GeSi3 (space group I-42d), (110) surface, 15.5 Å film, hydrogen-capped by TASK -> ionization potential (IP) 4.61 eV
F6 Sn1 Sr1 (space group R3̄, #148), Ga_Sn, 1 in 4 by HSE06 (remark: doubtful: it includes the strain energy of another functional's geometry) -> substitutional energy 4.02 eV
Ga1 Se2 Y1 (space group R3̄m, #166) by HSE06 -> enthalpy of formation -1.43 eV atom⁻¹
Al1 Co1 Cu3 (space group I4mm, #107) by LDA -> computed bandgap 0.00 eV
As1 S4 Sc4 (space group I4/m, #87) by LDA -> density of electronic states g(E) within roughly 0.4 eV on either side of the Fermi level 0.311 states/eV per atom
Eu1 Ir1 Sn2 (space group Cmcm, #63), (010) facet, 11.0 Å film by HISS -> density of electronic states g(E) within roughly 0.2 eV on either side of the Fermi level 0.310 states/eV per atom, DOS spin polarization near EF 6.77 %, maximum site-projected spin moment 6.993 μ_B
Ga2 In3 Mg4 (space group C2/m, #12) by r2SCAN -> enthalpy of formation -0.08 eV atom⁻¹
Sb2 Sc1 Y1 (space group P3̄m1, #164), neutral V_Sc, 36-atom cell by PBEsol -> density of electronic states g(E) within roughly 0.4 eV on either side of the Fermi level 0.364 states/eV per atom
Pd3 Pt1 S8 (space group C2/m, #12) by r2SCAN -> density of electronic states g(E) within roughly 0.4 eV on either side of the Fermi level 0.522 states/eV per atom
Ni1 O6 Pt1 Sr2 (space group R3̄, #148), (112̄0) facet, 11.1 Å film by HSE06 (remark: doubtful: it includes the strain energy of another functional's geometry) -> surface formation energy 1.03 J/m²
Cu2 La3 Zn7 (space group C2/m, #12), (100) facet, 4.4 Å film by HSE06 -> density of electronic states g(E) within roughly 0.2 eV on either side of the Fermi level 0.741 states/eV per atom
Ba2CaRuO6 (space group Fm-3m), (110) surface, 11.7 Å film by vdW-DF2 (remark: not the ground state) -> net spin moment 0.20 μB per atom